First-principles data

wurtzite InSb (P63mc), (11-20) surface, 6.9 Å film by GGA-PBEsol → specific surface energy 0.41 J m⁻²